Simulation summary

Calculations on AlCuCo (space group Pm, monoclinic) (under an applied pressure of 2.5 GPa) with DFT-LDA yield a magnetic moment of 0.11 μB per atom.
Calculations on Bi2MnAlO6 (space group P4/mmm) (at 8 GPa) with HSE06 hybrid DFT (remark: doubtful) yield a magnetic moment of 0.39 μB per atom.
Calculations on TiNbO4 (space group P-4m2) (at 3 GPa) with optB88-vdW yield a magnetic moment of 0.15 μB per atom.
Calculations on hcp Co (space group P63/mmc) (at 6 GPa) with vdW-DF-cx yield a magnetic moment of 1.54 μB per atom. Experiment gives Co (P63/mmc) at ambient pressure a saturation moment per atom of 1.72 μB (from saturation magnetisation).
With PBE+U, we obtain for NiAgGe2O6 (space group C2/c, monoclinic) a magnetic moment of 0.00 μB per atom.
Calculations on CaMn2Pb2 (space group I4/mmm) with vdW-DF2 (remark: not the ground state) yield a magnetic moment of 1.46 μB per atom.
With DFT-LDA, we obtain for FeGeO3 (space group C2/c, monoclinic) a magnetic moment of 0.80 μB per atom.
With DFT (PBE), we obtain for Co3Fe4Mn (space group Pm, monoclinic) (-1.5% uniaxial deformation along [001]) a magnetic moment of 2.16 μB per atom.
With DFT (PBE), we obtain for FeLiS2O8 (space group C2/m, monoclinic) a magnetic moment of 0.42 μB per atom.
With PBE+U, we obtain for CrNiRb3O4 (space group Cmcm, orthorhombic) a magnetic moment of 0.33 μB per atom.
With r2SCAN meta-GGA, we obtain for K2VCS (space group P-6m2) a magnetic moment of 0.32 μB per atom.
With DFT (PBEsol), we obtain for Cr3Si (space group Fm-3m, cubic) (+3% equibiaxial strain in (110)) (remark: doubtful) a magnetic moment of 0.37 μB per atom.